We ran WC on SrY$_{2}$Al$_{9}$ (space group No. 166) and found that its density of states N(E) averaged over approximately E$_{F}$ ± 0.4 eV is 0.466 states/eV per atom. When Ta$_{2}$VN$_{3}$ (space group No. 46) is calculated with DFT (r2SCAN), the density of states N(E) averaged over approximately E$_{F}$ ± 0.4 eV is 0.228 states/eV per atom.